DFT-r2SCAN predicts that a substitutional Zn impurity at the Ga site (Zn_Ga) (2-fold site) in Ga5Pd (I4/mcm, No. 140) (1/20 substitution) has a lattice constant a of 6.395 Å, a lattice constant c of 9.957 Å, a mean distance from the doped site to its 2 nearest neighbours of 2.511 Å and a change in volume per atom of -0.665 %.

DFT-PBE predicts that a substitutional Si impurity at the B site (Si_B) in zinc-blende AsB (1/27 substitution) has a lattice constant a of 4.838 Å, a mean distance from the doped site to its 4 nearest neighbours of 2.291 Å and a change in volume per atom of 1.794 %.